DFT results

tetragonal SrMgCdSi2 (P42/mmc) by HSE06 → electronic DOS in a window of about ±0.2 eV centered on the Fermi energy 0.204 states/eV per atom
tetragonal Hf2Ni2Au (P4/mbm) by HSE06 → electronic DOS in a window of about ±0.2 eV centered on the Fermi energy 0.347 states/eV per atom
monoclinic Cu4MgSn (C2/m), lattice fixed to that of Cu4ZnSn by BEEF-vdW → electronic DOS in a window of about ±0.2 eV centered on the Fermi energy 0.247 states/eV per atom
D0a NbNi3, -2% [100] uniaxial strain by PBEsol → electronic DOS in a window of about ±0.2 eV centered on the Fermi energy 0.644 states/eV per atom, strain energy E_s 4.776 meV/atom, uniaxial stress σ (positive in tension) -6.325 GPa
tetragonal Ir5CoAl4 (P4/mmm), at a pressure of 20 GPa by r2SCAN → electronic DOS in a window of about ±0.2 eV centered on the Fermi energy 0.298 states/eV per atom, DOS spin polarization near E_F -42.90 %, maximum local spin moment 2.129 Bohr magnetons
cubic MnAgCuAl (F-43m) by vdW-DF-cx → electronic DOS in a window of about ±0.2 eV centered on the Fermi energy 0.337 states/eV per atom, average band velocity magnitude at E_F 7.744 10⁵ m/s, DOS spin polarization near E_F -7.20 %, maximum local spin moment 3.655 Bohr magnetons
TiZrVS6 (P3m1) by LDA → electronic DOS in a window of about ±0.2 eV centered on the Fermi energy 0.289 states/eV per atom, DOS spin polarization near E_F 46.77 %, maximum local spin moment 0.977 Bohr magnetons
trigonal TiMoTaC3 (P3m1), at a pressure of 8 GPa by vdW-DF3-opt2 → electronic DOS in a window of about ±0.2 eV centered on the Fermi energy 0.387 states/eV per atom